Calculated properties

## Al2Fe3B2 [#65]
DFT-r2SCAN results
K0: 173 GPa

## Ca2NF [#166]
DFT-r2SCAN results
K0: 75 GPa

## Fe2Zn3SiS8 [#4]
DFT-r2SCAN results
K0: 47 GPa

## AlCo8Si4 [#166]
DFT-PBEsol results
K0: 234 GPa

## Mn4VB3 [#140]
DFT-r2SCAN results
K0: 211 GPa

## TcSn4Na13O18 [#5]
r2SCAN+rVV10 results
K0: 81 GPa

## Cd4P2IBr [#121]
r2SCAN+rVV10 results
K0: 41 GPa

## W2Ca2O7 [#88]
r2SCAN+U results
K0: 155 GPa

## IrCa3O6 [#14]
DFT-r2SCAN results
K0: 129 GPa

## MoNbTi2 [#71]
DFT-r2SCAN results
K0: 157 GPa

## RuRh3O8 [#71]
DFT-r2SCAN results
K0: 268 GPa

## Mn3Mo2Si [#194]
DFT-PBEsol results
K0: 268 GPa